DFT results

hybrid DFT (HSE06) gives Cd5MgBa3As6 (I-4m2, No. 119) (carriers: both) a least vertical distance from the holes' band to the next, near its edge, in HSE06 of 0.60 eV, a contrast between the electrons' and the holes' directions in HSE06 of 100.0 and a mean mass of the heavier carrier in HSE06 of 0.31 mₑ.